First-principles data

Crystal  Symmetry  Theory  Cell volume per atom [Å³/atom]
InSc3O6  Cm  r²SCAN  12
Rh$_{4}$PdGa$_{5}$  #123  GGA-PBEsol  14